Simulation summary

## rhombohedral BiO3Y (R3c, #161), H interstitial (H_{i})
HSE06 results
remark: further charges may be stable
transition level above valence band (+1/-1): 3.07 eV
transition level below conduction band (+1/-1): 1.23 eV

## monoclinic Ga2O3, Hf-on-Ga substitution next to a Ge-on-Ga substitution (HfGa–GeGa)
PBE0 results
binding energy (positive if they attract) (Ge_Ga(+1) + Hf_Ga(+1) → Ge_Ga–Hf_Ga(+2)): -0.32 eV

## trigonal Li13Sn5 (P-3m1, #164), (10-10) surface, half a layer of Li4Sn2 termination above Li4Sn2 and, on the other side, half a layer of Li4Sn2 termination above Li5Sn
r2SCAN results
mean surface energy: 0.80 J/m²
mean tensile surface stress averaged over directions: 0.1 N/m

## tetragonal As2Rh2Sr (I4/mmm, #139), (101) surface, As termination above Rh
r2SCAN results
surface energy: 0.87 J/m²

## Tb3WO6(BO3) (P63), Mg on Tb's site
DD-RSH-CAM results
remark: 4f levels left out
transition level above valence band (+1/-1): 2.20 eV
transition level below conduction band (+1/-1): 3.99 eV

## triclinic O10Si3SrY2 (P-1, #2), O vacancy (VO), 2i position, fractional coordinates 0.03, 0.71, 0.04
HSE06 results
transition level above valence band (+2/0): 3.31 eV
transition level below conduction band (+2/0): 3.51 eV
transition level above valence band (0/-1): 6.57 eV
transition level below conduction band (0/-1): 0.24 eV

## Ge7Si9 (Pm), N on Ge's site, site 1b at 0.38 0.5 1.0
r²SCAN with HSE06 band edges results
zero phonon line (hole capture at charge -1): 0.56 eV
relaxation energy (hole capture at charge -1): 0.28 eV
mean phonon energy (hole capture at charge -1): 29 meV
lower bound on the Huang Rhys factor (hole capture at charge -1): 9.9
classical barrier to nonradiative capture (hole capture at charge -1): 0.07 eV

## monoclinic AsMgPSi (Cc, #9), Nb-on-Si substitution (NbSi)
r²SCAN with HSE06 band edges results
transition level above valence band (+1/0): 0.86 eV
transition level below conduction band (+1/0): 1.00 eV
transition level above valence band (0/-1): 1.76 eV
transition level below conduction band (0/-1): 0.11 eV

## triclinic Cu3Nb2O8 (P-1, #2), neutral O vacancy (VO), 2i site at (0.36, 0.74, 0.37), O-rich conditions
r2SCAN results
unrelaxed formation energy: 4.56 eV
change of net moment: 2 μB

## monoclinic Mo6O24Rb8Zr (C2/m, #12), (110) surface, O termination above Rb and 2 O
r2SCAN results
filled surface states above valence top: 0.29 eV
tensile surface stress averaged over directions: 0.1 N/m

## cubic Ga4Ir4Sr3 (I-43m, #217), dilute Sn impurity
r2SCAN results
remark: it replaces Ga
heat of solution at saturation: 0.88 eV
change of volume: 8.9 Å³ per solute atom

## trigonal Ga2LaPt2Y (P-3m1, #164), (10-10) surface, LaY termination above PtGa and, on the other side, PtGa termination above PtGa
r2SCAN results
mean surface energy: 1.47 J/m²
mean tensile surface stress averaged over directions: 0.5 N/m

## H-type La2O7Si2 (P-1, #2), N-on-O substitution (NO), 2i position, fractional coordinates 0.3, 0.9, 0.98
HSE06 results
transition level above valence band (+3/+2): 1.42 eV
transition level below conduction band (+3/+2): 5.46 eV
transition level above valence band (0/-1): 2.15 eV
transition level below conduction band (0/-1): 4.73 eV

## tetragonal Al2SmZn2 (I4/mmm, #139), (112) surface, Zn termination above SmAl2
r2SCAN results
tensile surface stress averaged over directions: 1.0 N/m

## BaPd2Sb2 (I4/mmm), (001) surface, ending in Sb over 2 Pd
r²SCAN+rVV10 results
work function: 4.69 eV

## E-Al18Cr2Mg3, neutral Mg vacancy (VMg), Wyckoff 8a, (x, y, z) = (0.12, 0.12, 0.12), Mg-rich chemical potentials
r2SCAN results
formation energy: 0.32 eV

## orthorhombic AlO5Ti2 (Cmcm, #63), (100) surface, AlO5Ti2 termination above AlO5Ti2
r2SCAN results
outer atoms move out from slab middle (Ti): -0.06 Å
outer atoms move out from slab middle (Al): -0.21 Å

## monoclinic La2O6TiZn (P21/c, #14), Li-on-Zn substitution (LiZn)
DD-RSH-CAM results
transition level above valence band (+1/-1): 1.19 eV
transition level below conduction band (+1/-1): 4.71 eV

## monoclinic HfO4Zr (Pc, #7), Sr-on-Hf substitution next to an Al-on-Zr substitution (SrHf–AlZr), ordered mixed crystal
PBE0 results
binding energy (positive if they attract) (Al_Zr(-1) + Sr_Hf(-2) → Al_Zr–Sr_Hf(-3)): -0.03 eV

## tetragonal CuFSeSr (P4/nmm, #129)
r²SCAN with HSE06 band edges results
n type limit below conduction band: 1.69 eV

## sillenite Bi12O20Ti, (310) surface, Bi (out of Bi2O3) termination above half a layer of O, 3 O, half a layer of O, O, BiO3 (out of Bi2O3) and Bi2O
r2SCAN results
tensile surface stress averaged over directions: 0.2 N/m

## strontianite (CO3Sr) (Pnma, #62), (101) surface, 2 O termination above SrC
r2SCAN results
filled surface states above valence top: 0.31 eV
tensile surface stress averaged over directions: 0.2 N/m

## orthorhombic Ca3Sn2Sr (Pmc21, #26), (011) surface, CaSn termination above Sr, from the bulk band edges
r2SCAN results
ionization potential: 3.20 eV

## monoclinic C5H3CoN8NaO2 (C2/c, #15)
r²SCAN+rVV10 results
nearest neighbours (C–H): 1.08 Å
nearest neighbours (N–N): 1.15 Å
nearest neighbours (C–O): 1.24 Å
nearest neighbours (C–N): 1.33 Å
nearest neighbours (Co–O): 2.02 Å
nearest neighbours (Na–O): 2.26 Å